Calculated properties

r2SCAN+rVV10 run on (01-12) face of α-AlF3 after addition of one AlF3 formula unit, reaction Al* + 3 F* + Hdmae(g) → AlF2(dmae)(g) + HF(g) (dmae = 2-dimethylaminoethoxide) at the added Al atom (originally bonded to 5 F), 1.92 nm^2 surface supercell (remark: this method missed its lab check on which materials etch) finished: energy change of the overall reaction per etched atom = 2.60 eV
HSE06-D3(BJ)//r2SCAN+rVV10 run on bare (110) surface of rutile GeO2, reaction Ge* + 4 Hhfac(g) → Ge vacancy holding 4 H + Ge(hfac)4(g) at a top Ge atom (originally bonded to 5 O), 1.43 nm^2 surface supercell (remark: r2SCAN+rVV10 missed its lab check on which materials etch; sensitive to the slab's thickness) finished: energy change of the overall reaction per etched atom = -0.60 eV
ωB97M-V//r2SCAN+rVV10 run on fluorinated α-Al2O3(0001) with 15.3 F/nm², reaction Al* + 3 F* + 3 iPrOH(g) → Al vacancy + Al(OiPr)3(g) + 3 HF(g) at a top Al atom (originally bonded to 3 O and 3 F), 1.37 nm^2 surface supercell (remark: r2SCAN+rVV10 missed its lab check on which materials etch) finished: energy change of the overall reaction per etched atom = 6.08 eV
rev-vdW-DF2//r2SCAN+rVV10 run on (111) BaF2, reaction Ba* + 2 F* + 2 SiH4(g) → Ba vacancy + BaH2(g) + 2 SiH3F(g) at a top Ba atom (originally bonded to 7 F), 1.48 nm^2 surface supercell (remark: r2SCAN+rVV10 missed its lab check on which materials etch) finished: energy change of the overall reaction per etched atom = 8.13 eV
RPBE//r2SCAN+rVV10 run on hexacoordinate site on the (100) face of ScF3, reaction Sc* + 3 F* + 3 H(Me2amd)(g) → Sc vacancy + Sc(Me2amd)3(g) + 3 HF(g) (Me2amd = N,N'-dimethylacetamidinate) at a top Sc atom (originally bonded to 6 F), 1.62 nm^2 surface supercell (remark: r2SCAN+rVV10 missed its lab check on which materials etch; includes a rearrangement of the surface; the vacancy's form may be peculiar to r2SCAN+rVV10) finished: energy change of the overall reaction per etched atom = 6.02 eV
HSE06-D3(BJ)//r2SCAN+rVV10 run on bulk solid CuCl in F-43m, etch reaction CuCl(s) + CF3COOH(g) → Cu(CF3COO)(g) + HCl(g) (remark: only r2SCAN+rVV10 has a lab check's verdict) finished: energy change of the overall reaction per etched atom = 3.21 eV
rev-vdW-DF2//r2SCAN+rVV10 run on MgF2(110), reaction Mg* + 2 F* + 2 H(Me2amd)(g) → Mg vacancy + Mg(Me2amd)2(g) + 2 HF(g) (Me2amd = N,N'-dimethylacetamidinate) at a top Mg atom (originally bonded to 5 F), 1.58 nm² cell (remark: r2SCAN+rVV10 missed its lab check on which materials etch) finished: energy change of the overall reaction per etched atom = 5.71 eV
ωB97M-V//r2SCAN+rVV10 run on bulk solid SnF4 in I4/mmm, etch reaction SnF4(s) + 2 NH3(g) → SnF2(NH2)2(g) + 2 HF(g) (remark: only r2SCAN+rVV10 has a lab check's verdict) finished: energy change of the overall reaction per etched atom = 2.63 eV